Computed values

An antimony dopant on a gallium site (Sb_Ga) in gallium monoarsenide (charge state +1, 1 unpaired electron, free-carrier scattering neglected) was studied in HSE06 (partly with r2SCAN force constants) + T-matrix and Boltzmann transport (remark: the same calculation in r2SCAN missed its lab check on dopants that give free carriers; the defect's scattering is probably a little low; leaves out scattering by the defect's spin or reorientation; from a small supercell, whose images affect the defect strongly), where its lattice thermal conductivity at 300 K (1e17 defects/cm³) equals 45.9 W/(m K), its lattice thermal conductivity at 300 K (1e18 defects/cm³) equals 44.1 W/(m K), its lattice thermal conductivity at 300 K (1e19 defects/cm³) equals 36.2 W/(m K), its lattice thermal conductivity at 300 K (1e20 defects/cm³) equals 21.0 W/(m K) and its lattice thermal conductivity at 300 K (1e21 defects/cm³) equals 7.65 W/(m K).

Within r2SCAN + T-matrix and Boltzmann transport, a zirconium dopant on a silicon site (Zr_Si) in 4H-carborundum (4H, Si(k) site, neutral charge state, defect concentration 1×10²⁰ cm⁻³) (remark: this method missed its lab check) is found to have a lattice thermal conductivity at 300 K (perpendicular to c) of 175 W/(m K) and a lattice thermal conductivity at 300 K (along c) of 150 W/(m K).

A magnesium dopant on a hafnium site (Mg_Hf) in monoclinic hafnium(IV) oxide (P21/c, No. 14) (q = -2, defect density 1×10²⁰ cm⁻³, without phonon-carrier scattering, orientational average) was studied in PBEsol (partly with r2SCAN force constants) + T-matrix and Boltzmann transport (remark: the same calculation in r2SCAN missed its lab check on dopants that give free carriers; the defect's scattering is probably a little low; the host's anharmonic force constants fit less well than usual), where its lattice thermal conductivity at 300 K (free paths limited by boundaries to 20 nm) equals 4.70 W/(m K), its lattice thermal conductivity at 300 K (free paths limited by boundaries to 100 nm) equals 7.05 W/(m K) and its lattice thermal conductivity at 300 K (free paths limited by boundaries to 1000 nm) equals 9.70 W/(m K).

Within PBEsol (partly with r2SCAN force constants) + T-matrix and Boltzmann transport, a cadmium dopant on a zinc site (Cd_Zn) in zinc telluride (1 × 10²⁰ neutral defects per cubic centimeter) (remark: the same calculation in r2SCAN missed its lab check; a lower structure may have been missed; this charge state may not be the stable one) is found to have a lattice thermal conductivity at 300 K (with only the defect's mass change) of 19.6 W/(m K) and a lattice thermal conductivity at 300 K (with only the defect's force-constant change) of 19.6 W/(m K).

A zirconium dopant on an indium site (Zr_In) in indium monophosphide (q = +1, defect density 1×10²⁰ cm⁻³, without phonon-carrier scattering) was studied in r2SCAN + T-matrix and Boltzmann transport (remark: this method missed its lab check on dopants that give free carriers; the defect's scattering is probably a little low), where its lattice thermal conductivity at 300 K (free paths limited by boundaries to 20 nm) equals 4.14 W/(m K), its lattice thermal conductivity at 300 K (free paths limited by boundaries to 100 nm) equals 9.57 W/(m K) and its lattice thermal conductivity at 300 K (free paths limited by boundaries to 1000 nm) equals 19.2 W/(m K).

A beryllium dopant on an aluminum site (Be_Al) in aluminium arsenide (q = -1, defect density 1×10²⁰ cm⁻³, without phonon-carrier scattering) was studied in r2SCAN + T-matrix and Boltzmann transport (remark: this method missed its lab check on dopants that give free carriers), where its lattice thermal conductivity at 300 K (with only the defect's mass change) equals 88.4 W/(m K).

Within HSE06 (partly with r2SCAN force constants) + T-matrix and Boltzmann transport, a calcium dopant on an aluminum site (Ca_Al) in alpha-aluminum(III) oxide (q = -1, defect density 1×10²⁰ cm⁻³, without phonon-carrier scattering, orientational average) (remark: the same calculation in r2SCAN missed its lab check on dopants that give free carriers; the defect's scattering is probably a little low) is found to have a lattice thermal conductivity at 300 K (with only the defect's force-constant change) of 31.1 W/(m K).

Within r2SCAN + T-matrix and Boltzmann transport, a phosphorus dopant on an indium site (P_In) in indium mononitride (direction-averaged, defect charge +2, carrier-phonon scattering not included) (remark: this method missed its lab check on dopants that give free carriers; the defect's scattering is probably a little low) is found to have a lattice thermal conductivity at 300 K (1e17 defects/cm³) of 117 W/(m K), a lattice thermal conductivity at 300 K (1e18 defects/cm³) of 115 W/(m K), a lattice thermal conductivity at 300 K (1e19 defects/cm³) of 96.4 W/(m K), a lattice thermal conductivity at 300 K (1e20 defects/cm³) of 55.1 W/(m K) and a lattice thermal conductivity at 300 K (1e21 defects/cm³) of 21.8 W/(m K).

A lanthanum dopant on a silicon site (La_Si) in β-trisilicon tetranitride (P63/m, No. 176) (orientationally averaged, -1 charge state, La displaced on relaxation into an interstitial–vacancy-like pair, without phonon–carrier scattering) was studied in PBEsol (partly with r2SCAN force constants) + T-matrix and Boltzmann transport (remark: the same calculation in r2SCAN missed its lab check on dopants that give free carriers; the defect's scattering is probably a little low; rough, as it's largely extrapolated to long waves; this method makes the pure crystal's conductivity far too high), where its lattice thermal conductivity at 300 K (1e21 defects/cm³) equals 14.0 W/(m K).

An aluminum interstitial defect (Al_i) in c-diindium trioxide (defects of charge +3, ignoring scattering from mobile carriers) was studied in HSE06 (partly with r2SCAN force constants) + T-matrix and Boltzmann transport (remark: the same calculation in r2SCAN missed its lab check on dopants that give free carriers; the defect's scattering is probably a little low), where its lattice thermal conductivity at 300 K (1e17 defects/cm³) equals 12.7 W/(m K), its lattice thermal conductivity at 300 K (1e18 defects/cm³) equals 12.7 W/(m K), its lattice thermal conductivity at 300 K (1e19 defects/cm³) equals 11.9 W/(m K) and its lattice thermal conductivity at 300 K (1e20 defects/cm³) equals 8.43 W/(m K).

O on N's site in wurtzite AlN (P63mc) (charge -1, O relaxed off the site, no free-carrier scattering, 1e20 defects/cm³, averaged over directions) was studied in PBEsol (partly with r2SCAN force constants) + T-matrix and Boltzmann transport (remark: the same calculation in r2SCAN missed its lab check on dopants that give free carriers; the defect's scattering is probably a little low), where its lattice thermal conductivity at 300 K (free paths limited by boundaries to 20 nm) equals 27.1 W/(m K), its lattice thermal conductivity at 300 K (free paths limited by boundaries to 100 nm) equals 54.0 W/(m K) and its lattice thermal conductivity at 300 K (free paths limited by boundaries to 1000 nm) equals 80.2 W/(m K).

A nickel dopant on a gallium site (Ni_Ga) in gallium mononitride (defect conc. 1E20/cm³, zero charge, 3 unpaired e⁻, directional avg.) was studied in r2SCAN + T-matrix and Boltzmann transport (remark: this method missed its lab check; leaves out scattering by the defect's spin or reorientation), where its lattice thermal conductivity at 300 K (free paths limited by boundaries to 20 nm) equals 20.4 W/(m K), its lattice thermal conductivity at 300 K (free paths limited by boundaries to 100 nm) equals 56.9 W/(m K) and its lattice thermal conductivity at 300 K (free paths limited by boundaries to 1000 nm) equals 132 W/(m K).